First-principles data

Calculations on monoclinic In4Si in P2/m, no. 10 with r2SCAN meta-GGA yield a calculated bandgap of 0.00 eV.

With r2SCAN+rVV10, we obtain for tetragonal LiAlGe2As4 in I-4, no. 82 a rigidity modulus of 34 GPa and a tensile modulus of 85 GPa.

With r2SCAN meta-GGA, we obtain for a (01-18) slab of rhombohedral Cu3Sc5S4 in R-3m, no. 166 a WF of 2.86 eV.

With r2SCAN+U, we obtain for trigonal LiMnRhO4 in P3121, no. 152 (remark: the magnetic order is undecided) a total magnetic moment per atom of 0.29 μB per atom.

Calculations on monoclinic Sr2IrSiSe6 in P21, no. 4 with r2SCAN meta-GGA yield a formation energy per atom of -1.20 eV/atom.

Calculations on Re2RuZn2P3 in Pnma with r2SCAN+rVV10 yield a crystallographic density D_x of 10.63 g cm⁻³, a ΔE vs. competing phases of 77 meV atom⁻¹, a cohesive energy (E_coh) of 4.91 eV/atom and a D(E_F) of 0.43 per eV per atom.

With r2SCAN+U, we obtain for a (20-23) slab of B8 manganous oxide a surface formation energy of 1.10 J/m².

With r2SCAN meta-GGA, we obtain for Hf2ZrN4 in C2/m a volume per atom of 13.3 Å³ per atom.

Calculations on a (01-15) slab of rhombohedral FeRu in R-3m, no. 166 with r2SCAN meta-GGA yield a surface formation energy of 2.58 J/m².

With r2SCAN+rVV10, we obtain for CsYSn4S10 in P-1 a rigidity modulus of 16 GPa and a tensile modulus of 41 GPa.

With r2SCAN meta-GGA, we obtain for ZrTa4Mn5 in R-3m a crystallographic density D_x of 12.54 g cm⁻³, a ΔE vs. competing phases of 65 meV atom⁻¹, a cohesive energy (E_coh) of 5.43 eV/atom and a D(E_F) of 0.37 per eV per atom.

Calculations on triclinic Zn3InBi3 in P-1, no. 2 with r2SCAN+rVV10 yield a formation energy per atom of 0.02 eV/atom.

With r2SCAN meta-GGA, we obtain for monoclinic Cu5Si3 in P21/m, no. 11 a total magnetic moment per atom of 0.00 μB per atom.

Calculations on a (10-10) slab of hexagonal Ta4MnC3 in P63/mmc, no. 194 with r2SCAN meta-GGA yield a surface formation energy of 2.42 J/m².

Calculations on rhombohedral Ag2TeO2 in R-3m, no. 166 with r2SCAN+rVV10 yield a formation energy per atom of -0.52 eV/atom.

Calculations on monoclinic Sr3CoRuO6 in C2/c, no. 15 with r2SCAN+U yield a volume per atom of 13.6 Å³ per atom.

With r2SCAN+U, we obtain for orthorhombic Ti2OsO6 in Pmn21, no. 31 a net magnetic moment per magnetic atom with unconstrained spin directions of 0.00 Bohr magnetons.

Calculations on a (21-30) slab of hexagonal Be4SiN4 in P63mc, no. 186 with r2SCAN meta-GGA yield a surface formation energy of 1.89 J/m².

Calculations on orthorhombic LaCoHf2N4 in Pmma, no. 51 with r2SCAN meta-GGA yield a crystallographic density D_x of 10.34 g cm⁻³, a ΔE vs. competing phases of 133 meV atom⁻¹, a cohesive energy (E_coh) of 6.49 eV/atom and a D(E_F) of 0.28 per eV per atom.

Calculations on a (010) slab of orthorhombic CoPd5Ge3 in Amm2, no. 38 with r2SCAN meta-GGA yield a surface formation energy of 1.30 J/m².

With r2SCAN meta-GGA, we obtain for a (113) slab of monoclinic Ti2BC in C2/m, no. 12 a surface formation energy of 2.42 J/m².

Calculations on Ni2ZrO4 in P1 with r2SCAN+U yield a volume per atom of 10.9 Å³ per atom.

With r2SCAN meta-GGA, we obtain for hexagonal Lu2Fe9B in P6/mmm, no. 191 a calculated bandgap of 0.00 eV.

Calculations on RbCo3Ru4O12 in Im-3 with r2SCAN meta-GGA yield a max. atomic moment of 1.86 Bohr magnetons, a magnetization of 0.00 T and a magnitude of the spin polarization at the Fermi level of 100 %.

With r2SCAN meta-GGA, we obtain for trigonal Fe4C in P312, no. 149 a crystallographic density D_x of 7.37 g cm⁻³, a cohesive energy (E_coh) of 5.09 eV/atom and a D(E_F) of 0.72 per eV per atom.

Calculations on monoclinic CuCdO2 in P2/c, no. 13 with r2SCAN+U yield a rigidity modulus of 48 GPa and a tensile modulus of 129 GPa.

Calculations on a (111) slab of cubic lead polonide in Fm-3m, no. 225 with r2SCAN+rVV10 yield a surface formation energy of 0.44 J/m².

With the RPA on the spins' coupling (on r2SCAN+U's orbitals), we obtain for RbGdRuH6 in F-43m (remark: too small to rank the orders) a FM stabilisation energy in the random-phase approximation (RPA) of 1 meV per magnetic atom.

With r2SCAN+rVV10, we obtain for hexagonal Li4Tl2BiSb in P63/mmc, no. 194 a formation energy per atom of -0.42 eV/atom.

With r2SCAN meta-GGA, we obtain for rhombohedral Co6Ir in R-3m, no. 166 a formation energy per atom of 0.06 eV/atom.

With r2SCAN meta-GGA, we obtain for tetragonal La3NiO4 in P4/mmm, no. 123 a volume per atom of 19.9 Å³ per atom.

Calculations on ZrFe5Ge in Pmma with r2SCAN meta-GGA yield a crystallographic density D_x of 7.56 g cm⁻³, a ΔE vs. competing phases of 54 meV atom⁻¹, a cohesive energy (E_coh) of 4.91 eV/atom and a D(E_F) of 0.64 per eV per atom.